DFT results

When Lu2CoRu5B4 [Cmmm] (+2% biaxial strain in the (010) plane) is calculated with rSCAN, the density of states within about 0.4 eV of the Fermi level is 0.634 states/eV per atom, the energy relative to the unstrained cell is 11.00 meV/atom and the mean in-plane stress, positive in tension is 7.118 GPa.
When S1 Zn1 [P63mc, hexagonal] (input structure: variant 1 in space group P63mc) is calculated with revPBE (remark: doubtful: it includes the strain energy of another functional's geometry), the formation energy is -0.78 eV per atom. Measurements on S1 Zn1 (phase not stated) find a formation enthalpy of -205.98 kJ/mol (298.15 K).
We ran DFT-PBE on As1 B1 Fe1 Ni1 [Pm, monoclinic] (at 6 gigapascals) (remark: doubtful: the cell isn't fully relaxed) and found that its density of states within about 0.2 eV of the Fermi level is 0.586 states/eV per atom, its spin polarisation near the Fermi level is -41.27 % and its largest spin moment on one atom is 1.598 μB.
When Cd1 Mg1 Se4 Zn2 [Pm, monoclinic] is calculated with DFT-PBE, the electron effective mass is 0.11 electron masses.